Computed values

When RaSr2Se3 (P-3m1) (+2% biaxial strain in the (11-20) plane, other dimensions held) is calculated with HSE06+BSE, the refractive index at 589 nm with excitons is 2.559.

We ran optB88-vdW on Ti<sub>4</sub>PtZn (P4/mmm) (remark: doubtful: it includes the strain energy of another functional's geometry) and found that its formation energy is -0.4 eV per atom.

When MgZnTe<sub>2</sub> (Pmc2<sub>1</sub>) (-2.4% equibiaxial strain in (100)) is calculated with HSE06, the calculated smallest direct gap is 2.478 eV.

When Ta5NbN6 (P-6) is calculated with PET-OMAD-S (machine-learned potential), the lowest optical phonon at the zone centre (negative if imaginary) is 152.2 cm⁻¹.

We ran HSE06 on In<sub>2</sub>Al<sub>4</sub>N<sub>3</sub>As<sub>3</sub> (P3m1) (remark: doubtful: it includes the strain energy of another functional's geometry) and found that its formation energy is -0.4 eV per atom.

When KAlTe<sub>2</sub> (I4/mcm) is calculated with BEEF-vdW, the highest zone-centre vibration of the computed cell is 328.7 cm⁻¹.

We ran LAK on Ti<sub>2</sub>CSb (P6<sub>3</sub>/mmc) and found that its density of states within about 0.2 eV of the Fermi level is 0.635 states/eV per atom.

When double perovskite Sr<sub>2</sub>AlNbO<sub>6</sub> is calculated with WC, the calculated smallest direct gap is 3.048 eV.